{"compound": "TaF3* + NH* formation from Ta(NH)F3* on the (10-11) plane of ε-TaN with a terminating N layer", "method": "rev-vdW-DF2", "remark": "the saddle has no imaginary mode on a rigid slab", "Ta-N distance in the transition state (breaking bond) [Å]": 2.99, "net Bader charge on the adsorbate in the transition state [e]": -0.96, "zero-point correction to the forward barrier [eV]": -0.05}